Relaxed structures from a DFT study of a Mo vacancy near the interface of amorphous HfO2 on monolayer MoS2

They can include metastable forms and reference structures, such as a clean host or a free molecule. Learned potentials proposed many of the starting structures, and made any amorphous part.

A periodic cell (H8Hf46Mo15O96S32, charge -2), relaxed in r2SCAN+rVV10:
197
Lattice="12.6898 0 0 0 10.9897 0 0 0 19.6023" pbc="T T T"
S 7.912 1.602 1.512
S 11.125 1.556 1.529
S 0.017 4.245 1.528
S 9.537 4.289 1.537
S 1.542 6.981 1.53
S 11.07 7.02 1.473
S 7.872 7.088 1.499
S 3.104 9.677 1.517
S 9.46 9.843 1.484
S 12.666 9.785 1.477
S 4.78 1.651 1.626
S 3.178 4.303 1.589
S 6.338 4.335 1.56
S 4.701 7.048 1.586
S 6.201 9.899 1.586
S 1.929 1.333 2.122
Mo 9.477 6.157 3.044
Mo 7.856 8.924 3.044
Mo 11.065 8.869 3.01
Mo 12.594 0.545 3.115
Mo 9.493 0.674 3.055
Mo 6.325 0.778 3.122
Mo 7.942 3.418 3.086
Mo 11.119 3.37 3.11
Mo 3.139 6.116 3.136
Mo 12.635 6.087 3.072
Mo 6.345 6.167 3.097
Mo 1.493 8.811 3.06
Mo 4.624 8.86 3.116
Mo 1.599 3.482 3.159
Mo 4.772 3.472 3.164
S 1.942 1.334 4.171
S 9.475 9.788 4.542
S 9.519 4.339 4.633
S 1.505 7.012 4.648
S 7.915 7.116 4.619
S 11.037 7.058 4.574
S 3.08 9.689 4.629
S 12.635 9.712 4.619
S 6.251 9.861 4.629
S 11.058 1.522 4.673
S 7.96 1.603 4.653
S 4.866 1.664 4.724
S 3.183 4.33 4.75
S 12.656 4.303 4.691
S 6.399 4.37 4.673
S 4.745 7.045 4.665
H 8.937 10.086 6.647
H 11.387 7.357 6.785
O 2.302 1.844 7.117
H 8.934 3.361 7.138
O 11.845 10.624 7.322
O 11.962 2.562 7.427
H 6.269 5.395 7.356
O 12.139 7.432 7.394
O 9.075 10.727 7.357
Hf 10.65 1.152 7.502
O 3.574 6.597 7.549
O 1.518 4.686 7.613
O 6.635 6.272 7.554
O 5.273 3.831 7.747
O 4.236 9.711 7.849
O 8.87 2.788 7.923
O 1.839 9.676 8.001
Hf 3.542 4.714 8.159
Hf 3.014 0.416 8.283
O 5.073 1.032 8.259
Hf 1.003 2.764 8.304
O 10.982 4.917 8.411
Hf 12.594 9.217 8.418
O 7.48 8.933 8.486
Hf 6.502 2.54 8.626
Hf 0.055 5.755 8.576
Hf 3.205 8.124 8.667
Hf 5.902 10.172 8.842
O 1.255 7.41 9.108
O 7.419 0.636 9.235
O 0.992 1.05 9.312
Hf 7.117 7.009 9.259
O 10.369 0.691 9.419
O 9.03 6.361 9.427
O 10.629 8.796 9.414
Hf 9.03 10.017 9.39
O 2.953 3.128 9.463
O 7.383 4.344 9.554
Hf 9.519 4.335 9.621
O 5.205 7.989 9.599
O 0.66 4.18 10.007
O 3.557 5.549 10.048
O 3.098 0.074 10.301
O 12.096 6.478 10.434
O 0.379 9.613 10.374
O 5.868 2.488 10.504
O 11.076 3.151 10.587
O 2.993 8.193 10.831
O 8.368 8.491 10.844
O 5.735 10.517 10.782
Hf 10.128 7.3 10.933
O 8.5 2.609 11
O 6.453 6.185 11.093
Hf 1.099 0.431 11.194
Hf 0.817 7.828 11.2
Hf 10.249 1.518 11.303
Hf 2.693 3.974 11.288
Hf 4.534 6.799 11.349
O 8.803 10.886 11.303
Hf 7.034 1.027 11.413
O 10.166 5.283 11.399
Hf 6.734 4.124 11.531
Hf 12.104 4.641 11.65
Hf 3.967 10.069 11.822
O 1.409 5.513 11.951
O 1.705 2.245 12.053
O 4.736 4.383 12.148
O 11.561 8.192 12.127
O 11.974 0.698 12.19
O 5.204 8.509 12.452
O 2.021 10.191 12.505
Hf 8.18 9.257 12.755
O 6.74 2.414 13.012
O 8.098 4.639 13.014
O 9.201 7.351 12.985
O 4.466 0.489 13.058
O 1.407 7.861 13.074
O 3.67 6.549 13.225
O 7.082 10.862 13.184
O 9.736 1.653 13.286
O 12.245 3.539 13.356
O 9.881 9.789 13.511
O 2.675 4.006 13.595
O 12.112 6.106 13.669
Hf 1.697 6.041 14.011
Hf 11.108 0.318 14.14
Hf 1.258 2.558 14.123
Hf 10.979 7.906 14.06
O 5.943 5.933 14.174
Hf 8.454 2.978 14.262
Hf 4.994 7.763 14.338
Hf 5.808 0.831 14.447
Hf 4.528 4.466 14.394
Hf 7.985 6.243 14.384
O 7.141 8.283 14.4
Hf 1.537 9.417 14.403
O 12.181 9.553 14.545
O 1.637 0.504 14.655
O 3.486 9.053 14.86
O 4.698 2.483 15.058
O 9.931 6.138 15.134
Hf 11.488 4.736 15.194
O 12.374 1.726 15.333
O 0.856 4.512 15.319
O 10.109 3.229 15.446
O 1.276 7.492 15.408
O 7.457 1.741 15.508
O 7.747 4.49 15.49
O 3.305 5.705 15.503
O 5.644 10.226 15.659
O 10.115 0.492 15.808
O 9.866 8.67 15.875
O 2.195 2.563 16.077
O 5.178 7.736 16.361
O 11.917 6.48 16.458
O 7.787 6.878 16.467
O 5.223 4.461 16.55
Hf 7.025 8.833 16.629
Hf 1.225 0.683 16.707
O 1.577 9.639 16.657
Hf 3.84 9.468 16.873
Hf 11.16 2.033 17.04
Hf 4.173 2.447 17.046
Hf 10.101 7.078 17.117
O 8.019 10.482 17.131
O 11.767 4.021 17.162
O 3.289 0.497 17.251
Hf 1.162 3.941 17.294
Hf 7.138 5.016 17.323
Hf 0.76 7.685 17.28
O 12.014 0.083 17.386
Hf 10.196 10.145 17.375
Hf 7.682 1.501 17.484
Hf 3.735 5.935 17.453
O 5.738 1.554 17.826
O 2.988 7.858 17.776
O 1.555 5.873 17.857
O 11.531 8.442 17.923
O 0.506 2.159 18.01
O 3.182 3.947 18.033
O 7.806 3.383 18.09
O 9.69 1.207 18.183
O 9.09 5.628 18.22
O 8.864 8.476 18.248
O 5.596 9.321 18.157
O 5.599 5.985 18.498
H 9.455 4.9 18.74
H 5.792 10.028 18.789
H 5.707 6.606 19.233
H 8.718 8.274 19.182

A periodic cell (H8Hf46Mo15O96S32, charge -1, net moment 1 μB), relaxed in r2SCAN+rVV10:
197
Lattice="12.6898 0 0 0 10.9897 0 0 0 19.6023" pbc="T T T"
S 7.79 1.333 1.516
S 10.939 1.342 1.538
S 9.381 4.068 1.512
S 12.551 4.057 1.544
S 1.474 6.781 1.538
S 7.761 6.817 1.522
S 10.975 6.796 1.499
S 9.379 9.582 1.523
S 12.576 9.569 1.508
S 1.346 1.339 1.575
S 4.682 1.343 1.614
S 3.026 3.992 1.641
S 6.193 4.071 1.554
S 4.574 6.811 1.591
S 6.185 9.578 1.577
S 3.039 9.963 2.144
Mo 10.977 8.641 3.044
Mo 6.25 0.43 3.128
Mo 9.362 0.423 3.075
Mo 12.494 0.41 3.096
Mo 7.806 3.167 3.078
Mo 10.943 3.173 3.096
Mo 6.202 5.893 3.11
Mo 9.368 5.902 3.054
Mo 12.553 5.887 3.088
Mo 1.361 8.56 3.112
Mo 7.791 8.648 3.084
Mo 1.375 3.102 3.157
Mo 4.681 3.116 3.162
Mo 3.024 5.878 3.154
Mo 4.712 8.576 3.167
S 3.024 9.946 4.195
S 9.368 4.101 4.641
S 7.808 6.819 4.632
S 10.94 6.813 4.596
S 9.396 9.541 4.59
S 12.53 9.541 4.632
S 1.303 1.323 4.668
S 10.895 1.333 4.651
S 4.751 1.353 4.722
S 7.829 1.353 4.656
S 3.034 4.003 4.702
S 6.262 4.085 4.673
S 12.502 4.095 4.667
S 1.434 6.786 4.704
S 4.628 6.775 4.718
S 6.249 9.571 4.701
H 8.99 10.108 6.664
H 11.274 7.459 6.899
H 8.955 3.414 7.136
O 2.468 2.087 7.254
O 11.863 10.687 7.276
O 9.106 10.78 7.348
O 11.998 2.605 7.377
H 6.244 5.448 7.407
O 12.114 7.536 7.369
Hf 10.672 1.209 7.512
O 6.651 6.321 7.549
O 1.539 4.78 7.612
O 3.592 6.633 7.631
O 5.283 3.892 7.787
O 4.267 9.805 7.798
O 8.886 2.834 7.915
O 1.866 9.79 7.942
Hf 3.058 0.536 8.304
O 5.119 1.104 8.275
Hf 0.991 2.871 8.345
Hf 3.543 4.732 8.253
O 10.972 5.011 8.346
Hf 12.621 9.309 8.4
O 7.518 8.983 8.479
Hf 6.546 2.604 8.641
Hf 0.057 5.841 8.56
Hf 3.214 8.235 8.632
Hf 5.934 10.222 8.835
O 1.258 7.525 9.065
O 7.455 0.685 9.236
O 1.004 1.12 9.291
Hf 7.155 7.051 9.256
O 10.41 0.739 9.422
O 9.068 6.447 9.421
O 10.666 8.864 9.411
Hf 9.057 10.073 9.393
O 2.936 3.221 9.591
O 7.427 4.427 9.554
Hf 9.561 4.414 9.601
O 5.249 8.102 9.571
O 0.55 4.277 9.908
O 3.658 5.575 10.145
O 3.128 0.185 10.308
O 12.146 6.563 10.441
O 0.407 9.719 10.356
O 5.909 2.555 10.512
O 11.081 3.21 10.576
O 3.016 8.309 10.767
O 8.4 8.554 10.849
O 5.752 10.584 10.773
Hf 10.171 7.371 10.935
O 8.517 2.668 10.997
O 6.457 6.244 11.095
Hf 1.129 0.538 11.185
Hf 0.836 7.948 11.175
Hf 10.27 1.581 11.302
Hf 4.573 6.982 11.299
O 8.834 10.947 11.307
Hf 7.062 1.08 11.416
Hf 2.893 4.027 11.435
O 10.213 5.356 11.377
Hf 6.802 4.178 11.546
Hf 12.156 4.695 11.63
Hf 3.999 10.202 11.849
O 1.468 5.471 11.96
O 1.752 2.322 12.088
O 11.602 8.282 12.126
O 12.008 0.777 12.186
O 4.84 4.281 12.27
O 5.203 8.62 12.483
O 2.038 10.269 12.489
Hf 8.224 9.319 12.759
O 4.507 0.639 13.044
O 6.822 2.455 13.029
O 8.159 4.702 13.022
O 9.246 7.415 12.988
O 1.473 7.913 13.035
O 3.721 6.577 13.142
O 7.102 10.903 13.179
O 9.775 1.717 13.287
O 12.278 3.606 13.363
O 9.922 9.856 13.513
O 12.163 6.179 13.649
O 2.745 4.056 13.677
Hf 1.754 6.102 13.99
Hf 11.148 0.383 14.13
Hf 1.293 2.621 14.136
Hf 11.026 7.965 14.061
O 5.991 5.983 14.186
Hf 8.506 3.041 14.272
Hf 5.001 7.78 14.335
Hf 5.867 0.911 14.448
Hf 4.607 4.499 14.44
Hf 8.026 6.31 14.387
O 7.159 8.341 14.394
Hf 1.573 9.481 14.381
O 12.224 9.614 14.545
O 1.682 0.568 14.662
O 3.526 9.123 14.833
O 4.753 2.53 15.12
O 9.967 6.192 15.129
Hf 11.537 4.807 15.169
O 12.414 1.786 15.334
O 0.908 4.593 15.321
O 1.336 7.563 15.379
O 7.499 1.813 15.528
O 10.158 3.296 15.45
O 7.781 4.551 15.498
O 3.407 5.859 15.474
O 5.678 10.316 15.655
O 10.153 0.561 15.8
O 9.896 8.735 15.866
O 2.234 2.625 16.102
O 11.957 6.587 16.4
O 5.214 7.823 16.366
O 7.825 6.951 16.466
O 5.261 4.532 16.582
Hf 7.054 8.913 16.601
O 1.612 9.704 16.64
Hf 1.25 0.749 16.71
Hf 3.87 9.546 16.842
Hf 11.196 2.117 17.03
Hf 4.203 2.497 17.089
Hf 10.138 7.14 17.106
O 8.05 10.556 17.138
O 11.8 4.121 17.151
Hf 0.79 7.765 17.245
O 3.314 0.559 17.283
Hf 1.196 4.017 17.291
Hf 7.182 5.089 17.324
Hf 10.229 10.214 17.349
O 12.046 0.145 17.388
Hf 3.779 6.027 17.446
Hf 7.72 1.575 17.501
O 1.594 5.963 17.833
O 3.037 7.955 17.808
O 5.773 1.597 17.88
O 11.565 8.496 17.926
O 0.505 2.243 17.988
O 3.218 4.041 18.037
O 7.815 3.456 18.126
O 5.617 9.478 18.138
O 9.724 1.289 18.18
O 9.144 5.68 18.213
O 8.9 8.536 18.232
O 5.654 6.093 18.497
H 5.807 10.336 18.548
H 9.516 4.919 18.677
H 5.813 6.793 19.141
H 8.791 8.418 19.183

A periodic cell (H8Hf46Mo15O96S32, charge -1, net moment 1 μB), relaxed in r2SCAN+rVV10:
197
Lattice="12.6898 0 0 0 10.9897 0 0 0 19.6023" pbc="T T T"
S 12.671 9.687 1.447
S 1.401 1.442 1.525
S 7.775 1.432 1.537
S 10.95 1.466 1.509
S 12.6 4.146 1.533
S 9.406 4.173 1.511
S 1.523 6.822 1.513
S 7.797 6.93 1.507
S 11.014 6.91 1.456
S 3.099 9.526 1.457
S 9.417 9.7 1.485
S 3.077 4.067 1.643
S 6.217 4.154 1.576
S 4.637 6.883 1.595
S 6.195 9.703 1.586
S 4.562 1.39 1.721
Mo 12.578 0.564 2.997
Mo 9.414 6.023 3.036
Mo 1.572 8.693 3.008
Mo 11.046 8.762 2.986
Mo 9.399 0.521 3.055
Mo 7.84 3.272 3.091
Mo 10.979 3.279 3.082
Mo 3.075 5.941 3.138
Mo 6.258 6 3.107
Mo 12.582 5.998 3.052
Mo 4.644 8.726 3.121
Mo 7.828 8.763 3.063
Mo 6.23 0.534 3.17
Mo 1.435 3.223 3.18
Mo 4.708 3.199 3.203
S 12.662 9.679 4.516
S 1.401 1.443 4.625
S 10.966 1.423 4.615
S 9.418 4.218 4.634
S 12.532 4.218 4.648
S 1.473 6.9 4.63
S 7.859 6.945 4.623
S 10.996 6.959 4.559
S 3.048 9.639 4.587
S 9.466 9.645 4.552
S 7.871 1.446 4.656
S 3.071 4.117 4.736
S 6.309 4.201 4.688
S 4.671 6.887 4.675
S 6.248 9.655 4.679
S 4.805 1.478 4.822
H 8.989 10.079 6.665
H 11.274 7.433 6.887
H 8.955 3.383 7.142
O 2.451 2.049 7.253
O 11.837 10.638 7.254
O 9.085 10.757 7.345
O 11.991 2.567 7.365
H 6.24 5.414 7.399
O 12.111 7.502 7.366
Hf 10.664 1.172 7.518
O 6.658 6.282 7.539
O 1.523 4.745 7.613
O 3.588 6.591 7.625
O 5.272 3.856 7.789
O 4.253 9.772 7.823
O 8.885 2.795 7.914
O 1.85 9.759 7.968
Hf 3.53 4.695 8.25
Hf 3.045 0.498 8.309
O 5.108 1.066 8.281
Hf 0.977 2.835 8.349
O 10.958 4.974 8.346
Hf 12.607 9.277 8.397
O 7.51 8.944 8.48
Hf 6.531 2.565 8.64
Hf 0.043 5.805 8.563
Hf 3.2 8.195 8.624
Hf 5.925 10.185 8.84
O 1.244 7.488 9.067
O 7.446 0.647 9.241
O 0.977 1.084 9.293
Hf 7.144 7.01 9.253
O 10.406 0.7 9.423
O 9.056 6.408 9.424
O 10.652 8.825 9.41
Hf 9.045 10.035 9.395
O 2.92 3.18 9.588
O 7.417 4.384 9.554
Hf 9.55 4.375 9.604
O 5.24 8.056 9.569
O 0.533 4.241 9.908
O 3.643 5.534 10.144
O 3.11 0.161 10.316
O 12.134 6.527 10.445
O 0.384 9.683 10.358
O 5.898 2.514 10.513
O 11.068 3.169 10.579
O 3.004 8.274 10.76
O 8.387 8.516 10.85
O 5.737 10.546 10.776
Hf 10.158 7.331 10.938
O 8.505 2.628 11.004
O 6.443 6.201 11.093
Hf 1.112 0.499 11.187
Hf 0.822 7.916 11.174
Hf 10.258 1.541 11.31
Hf 4.56 6.944 11.293
O 8.825 10.907 11.308
Hf 7.052 1.04 11.419
Hf 2.88 3.983 11.436
O 10.2 5.316 11.379
Hf 6.789 4.137 11.547
Hf 12.143 4.656 11.634
Hf 3.98 10.162 11.848
O 1.455 5.42 11.963
O 1.734 2.281 12.089
O 11.587 8.243 12.13
O 11.993 0.736 12.195
O 4.826 4.232 12.27
O 5.183 8.579 12.483
O 2.018 10.222 12.488
Hf 8.209 9.275 12.761
O 6.805 2.411 13.034
O 8.146 4.656 13.024
O 9.231 7.372 12.988
O 1.46 7.868 13.034
O 4.486 0.59 13.054
O 3.704 6.531 13.135
O 7.086 10.86 13.18
O 9.758 1.671 13.293
O 12.258 3.56 13.365
O 9.905 9.811 13.52
O 12.145 6.132 13.643
O 2.732 4.007 13.679
Hf 1.741 6.056 13.988
Hf 11.132 0.337 14.138
Hf 1.275 2.576 14.137
Hf 11.012 7.92 14.063
O 5.974 5.934 14.183
Hf 8.487 2.995 14.278
Hf 4.981 7.731 14.333
Hf 4.593 4.447 14.439
Hf 8.009 6.265 14.386
O 7.142 8.296 14.389
Hf 1.56 9.435 14.384
Hf 5.851 0.864 14.452
O 12.209 9.567 14.552
O 1.661 0.521 14.663
O 3.514 9.083 14.842
O 4.738 2.482 15.126
O 9.949 6.147 15.128
Hf 11.52 4.762 15.166
O 12.395 1.741 15.338
O 0.891 4.548 15.32
O 1.322 7.517 15.376
O 7.48 1.768 15.536
O 10.14 3.252 15.453
O 7.761 4.506 15.5
O 3.394 5.811 15.468
O 5.668 10.283 15.676
O 10.134 0.515 15.809
O 9.867 8.694 15.874
O 2.212 2.578 16.103
O 11.94 6.549 16.389
O 5.208 7.78 16.355
O 7.808 6.903 16.464
O 5.242 4.483 16.587
Hf 7.046 8.867 16.598
O 1.597 9.658 16.643
Hf 1.233 0.701 16.713
Hf 3.861 9.496 16.855
Hf 11.176 2.072 17.033
Hf 4.184 2.446 17.095
Hf 10.122 7.096 17.103
O 11.78 4.079 17.152
Hf 0.778 7.719 17.243
O 8.034 10.511 17.159
O 3.299 0.513 17.281
Hf 1.174 3.969 17.291
Hf 7.16 5.046 17.324
O 12.027 0.101 17.394
Hf 3.759 5.971 17.442
Hf 10.211 10.169 17.363
Hf 7.697 1.531 17.51
O 1.568 5.911 17.836
O 3.019 7.889 17.776
O 5.754 1.57 17.904
O 11.55 8.451 17.924
O 0.483 2.196 17.994
O 3.195 3.989 18.041
O 7.806 3.416 18.126
O 9.706 1.247 18.19
O 9.123 5.644 18.217
O 8.885 8.486 18.241
O 5.617 9.374 18.151
O 5.629 6.058 18.498
H 5.813 10.185 18.641
H 9.495 4.877 18.67
H 5.778 6.816 19.078
H 8.747 8.303 19.177

A periodic cell (H8Hf46Mo15O96S32, charge -1, net moment 1 μB), relaxed in r2SCAN+rVV10:
197
Lattice="12.6898 0 0 0 10.9897 0 0 0 19.6023" pbc="T T T"
S 7.884 1.227 1.53
S 11.096 1.256 1.465
S 0.042 4.047 1.459
S 9.518 3.999 1.495
S 7.921 6.747 1.536
S 1.662 6.75 1.545
S 11.145 6.771 1.481
S 0.113 9.523 1.486
S 9.566 9.517 1.537
S 3.22 3.991 1.573
S 6.319 3.978 1.555
S 4.771 6.779 1.636
S 6.377 9.485 1.618
S 4.694 1.157 1.73
S 3.277 9.571 1.715
S 1.736 1.204 1.818
Mo 12.665 0.435 2.989
Mo 1.529 3.117 3.018
Mo 11.13 3.103 3.036
Mo 9.547 5.841 3.041
Mo 11.187 8.603 3.038
Mo 9.536 0.37 3.074
Mo 4.769 3.048 3.128
Mo 7.938 3.075 3.067
Mo 0.026 5.846 3.066
Mo 3.196 5.824 3.147
Mo 6.371 5.805 3.132
Mo 1.672 8.577 3.067
Mo 7.992 8.565 3.116
Mo 6.398 0.284 3.182
Mo 4.875 8.559 3.212
S 11.139 1.305 4.618
S 0.002 3.993 4.617
S 9.55 4.012 4.597
S 8.002 6.719 4.647
S 11.126 6.766 4.582
S 9.62 9.495 4.596
S 0.107 9.597 4.57
S 7.992 1.28 4.668
S 3.129 3.923 4.665
S 6.378 3.966 4.669
S 4.812 6.684 4.727
S 1.587 6.757 4.656
S 6.472 9.456 4.745
S 4.901 1.25 4.909
S 3.251 9.292 4.891
S 3.025 0.351 5.14
H 8.97 10.081 6.669
H 11.222 7.491 6.901
H 8.906 3.433 7.13
O 2.387 2.163 7.245
O 11.805 10.693 7.251
O 9.051 10.774 7.335
O 11.928 2.62 7.386
H 6.19 5.483 7.394
O 12.064 7.564 7.369
Hf 10.613 1.215 7.496
O 6.617 6.345 7.537
O 1.473 4.811 7.614
O 3.548 6.642 7.631
O 5.225 3.913 7.778
O 4.221 9.815 7.826
O 8.828 2.849 7.906
O 1.811 9.807 7.946
Hf 2.992 0.56 8.255
O 5.061 1.127 8.252
Hf 3.48 4.742 8.251
O 10.918 5.033 8.347
Hf 0.914 2.905 8.362
Hf 12.569 9.335 8.398
O 7.461 9 8.487
Hf 6.491 2.629 8.635
Hf -0.001 5.873 8.564
Hf 3.164 8.247 8.63
Hf 5.883 10.249 8.838
O 1.203 7.549 9.068
O 7.404 0.71 9.226
O 0.949 1.134 9.271
Hf 7.099 7.066 9.256
O 10.36 0.757 9.406
O 9.014 6.466 9.425
O 10.611 8.882 9.41
Hf 9.003 10.087 9.392
O 7.372 4.448 9.549
O 2.874 3.239 9.595
Hf 9.508 4.432 9.602
O 5.197 8.107 9.579
O 0.496 4.309 9.915
O 3.601 5.592 10.143
O 3.076 0.194 10.274
O 12.092 6.588 10.447
O 0.349 9.742 10.355
O 5.858 2.573 10.506
O 11.033 3.229 10.573
O 2.962 8.324 10.767
O 5.707 10.607 10.773
Hf 10.117 7.389 10.938
O 8.348 8.574 10.852
O 8.47 2.689 10.99
O 6.406 6.26 11.099
Hf 1.085 0.558 11.171
Hf 0.783 7.973 11.176
Hf 10.224 1.597 11.295
Hf 4.52 6.993 11.301
O 8.786 10.968 11.3
Hf 7.017 1.103 11.412
Hf 2.837 4.047 11.437
O 10.158 5.373 11.378
Hf 6.748 4.197 11.544
Hf 12.101 4.718 11.637
Hf 3.942 10.217 11.825
O 1.413 5.489 11.966
O 1.699 2.338 12.085
O 11.548 8.304 12.128
O 11.96 0.795 12.178
O 4.787 4.303 12.267
O 5.143 8.64 12.48
O 1.985 10.287 12.479
Hf 8.171 9.337 12.761
O 4.449 0.642 13.038
O 6.768 2.473 13.023
O 8.105 4.718 13.02
O 9.195 7.433 12.989
O 1.42 7.931 13.036
O 3.667 6.595 13.149
O 7.052 10.924 13.174
O 9.725 1.736 13.279
O 12.223 3.62 13.364
O 9.869 9.876 13.513
O 12.106 6.194 13.65
O 2.692 4.07 13.676
Hf 1.699 6.118 13.993
Hf 11.098 0.403 14.126
Hf 1.24 2.636 14.135
Hf 10.975 7.985 14.06
O 5.937 6.004 14.187
Hf 8.451 3.054 14.269
Hf 4.949 7.805 14.335
Hf 5.806 0.92 14.442
Hf 4.553 4.518 14.438
Hf 7.973 6.327 14.385
O 7.108 8.359 14.393
Hf 1.523 9.499 14.38
O 12.172 9.635 14.543
O 1.63 0.583 14.66
O 3.469 9.134 14.847
O 4.698 2.542 15.11
O 9.915 6.208 15.13
Hf 11.483 4.82 15.173
O 12.363 1.801 15.338
O 0.852 4.607 15.323
O 10.103 3.308 15.45
O 1.267 7.579 15.38
O 7.441 1.826 15.523
O 7.728 4.566 15.493
O 3.346 5.869 15.475
O 5.624 10.331 15.659
O 10.102 0.576 15.797
O 9.846 8.749 15.864
O 2.176 2.639 16.1
O 11.901 6.588 16.418
O 5.163 7.838 16.368
O 7.773 6.964 16.466
O 5.209 4.542 16.571
Hf 6.998 8.925 16.609
O 1.558 9.719 16.644
Hf 1.2 0.761 16.712
Hf 3.816 9.556 16.857
Hf 11.141 2.124 17.031
Hf 4.151 2.51 17.08
Hf 10.084 7.155 17.106
O 7.999 10.568 17.134
O 11.748 4.121 17.156
Hf 0.737 7.776 17.25
O 3.264 0.575 17.277
Hf 1.14 4.026 17.295
Hf 7.131 5.099 17.319
Hf 10.177 10.225 17.348
O 11.992 0.161 17.39
Hf 3.722 6.034 17.443
Hf 7.664 1.585 17.495
O 1.536 5.969 17.838
O 2.976 7.954 17.793
O 5.72 1.626 17.888
O 11.508 8.514 17.923
O 0.466 2.247 18.01
O 3.164 4.049 18.031
O 7.777 3.467 18.115
O 9.67 1.3 18.181
O 9.095 5.69 18.212
O 8.841 8.552 18.238
O 5.566 9.479 18.151
O 5.599 6.088 18.49
H 5.748 10.32 18.596
H 9.469 4.924 18.664
H 5.735 6.768 19.162
H 8.737 8.414 19.186
